{"compound": "Ge", "space_group": "Fd-3m", "system": "γ-line for a rigid shift of 1/6[11-2] on the (111) plane, in the glide set", "method": "r2SCAN meta-GGA", "remark": "not checked against measurements", "unstable stacking energy, atoms relaxed only perpendicular to the fault plane [mJ/m²]": 1656, "fractional slip displacement at the energy maximum, relaxed only along the plane normal": 0.5, "peak restoring shear stress from the GSFE curve, normal-only relaxation [GPa]": 22.69, "generalised stacking fault energy at complete slip, with relaxation restricted to the normal direction [mJ/m²]": 77.7}
{"compound": "SiC", "space_group": "P6_3mc", "system": "γ-line for a rigid shift of 1/3[1-100] on the (0001) plane, 6H polytype, in the glide set", "method": "HSE06 on r2SCAN geometries", "remark": "not checked against measurements", "unstable stacking energy, atoms relaxed only perpendicular to the fault plane [mJ/m²]": 3178, "generalised stacking fault energy at complete slip, with relaxation restricted to the normal direction [mJ/m²]": 2.0}